{"compound": "reaction SiI* → I* + Si* on Ni/Si-terminated NiSi(010) (axes b < a < c)", "method": "optB88-vdW//rev-vdW-DF2", "remark": "not checked against measurements", "energy change of the surface reaction, each species adsorbed on its own [eV]": -0.09}
{"compound": "amorphous SiO2 with 4.1 OH per nm²", "system": "reaction BuSH → SBu* + H* (by S-H scission, opening one of the surface's Si-O bonds; BuSH = butanethiol), 1.45 nm² cell", "method": "r2SCAN+rVV10", "remark": "not checked against measurements; one patch of a glass that a learned potential made; the slab has a lower form", "energy change of reaction from isolated reactants to adsorbed products [eV]": -0.28}
{"compound": "Ru (0001), bare", "system": "reaction Hf(NMe2)4 → C8H23HfN4* + H* (by C-H scission; Hf(NMe2)4 = tetrakis(dimethylamido)hafnium) at a full inhibitor layer of isopropanol (bound by iPrOH → C3H7O* + ½ H2; 3.8 per nm²), less one molecule per cell,, 1.57 nm² supercell", "method": "r2SCAN+rVV10", "remark": "not checked against measurements; no path to this product was searched; the inhibitors move aside, over an unknown barrier", "energy change of reaction from isolated reactants to adsorbed products [eV]": -1.78}
{"compound": "splitting of chemisorbed HCHO into adsorbed HCO and a hydrogen adatom on Si-terminated MoSi2(112) with the tetragonal structure", "method": "r2SCAN+rVV10//rev-vdW-DF2", "remark": "not checked against measurements", "energy change of the surface reaction, each species adsorbed on its own [eV]": 0.22}
{"compound": "the reaction CH2N* → HCN* + H* on Rh(111)", "method": "r2SCAN+rVV10//rev-vdW-DF2", "remark": "not checked against measurements; the slab's lower magnetic state isn't used", "energy change of the surface reaction, each species adsorbed on its own [eV]": 0.07}
{"compound": "bare β-Si3N4(0001)", "system": "reaction ZnEt2 → ZnEt* + Et* (dissociative adsorption), 1.50 nm² supercell", "method": "RPBE//r2SCAN+rVV10", "remark": "not checked against measurements", "product energy relative to the isolated reactants [eV]": -2.57, "reaction energy (from the separated reactants to the product, at the best site found) [eV]": -2.36}
{"compound": "splitting of chemisorbed SiH2Cl2 into adsorbed SiHCl2 and a hydrogen adatom on Si-terminated WSi2(112) with the tetragonal structure", "method": "RPBE//rev-vdW-DF2", "remark": "not checked against measurements", "energy change of the surface reaction, each species adsorbed on its own [eV]": -1.22}
{"compound": "bond scission of adsorbed BH3 that gives BH2* and H* on molybdenum (111)", "method": "rev-vdW-DF2", "remark": "not checked against measurements", "energy change of the surface reaction, each species adsorbed on its own [eV]": -0.24}
{"compound": "CH3CHNCH3(ads) → CH3CNCH3(ads) + H(ads) on NiAl(110) with mixed Al/Ni termination", "method": "r2SCAN+rVV10//rev-vdW-DF2", "remark": "not checked against measurements", "energy change of the surface reaction, each species adsorbed on its own [eV]": -0.39}
{"compound": "I atom transfer from adsorbed SiF3I to the Si-terminated CoSi2(111) surface, leaving SiF3*", "method": "optB88-vdW//rev-vdW-DF2", "remark": "not checked against measurements", "energy change of the surface reaction, each species adsorbed on its own [eV]": -1.23}
{"compound": "the reaction Si(CH3)2(N(CH3)2)* → N(CH3)2* + Si(CH3)2* on W(110)", "method": "r2SCAN+rVV10//rev-vdW-DF2", "remark": "not checked against measurements", "energy change of the surface reaction, each species adsorbed on its own [eV]": -0.13}
{"compound": "Si(100)-(2×1), with one H on each dimer atom", "system": "etch step (*Si)2(*SiH)SiF + F2(g) → (*Si)(*SiH)SiF2 + *SiF (F2 breaking the Si-Si back bond), 1.18 nm² cell", "method": "r2SCAN+rVV10", "remark": "not checked against measurements", "ΔE_rxn (separated reactants → product) [eV]": -7.27}